Computed values

At the PBEsol level, Zn at the Σ5 symmetric tilt GB in bcc W with boundary plane (210) and tilt axis [001] (1.11 at/nm² of solute) (remark: the same calculation in r2SCAN missed its lab check) shows a segregation energy at the most stable site, relative to the most stable site in bulk W (negative = bound) of -1.13 eV.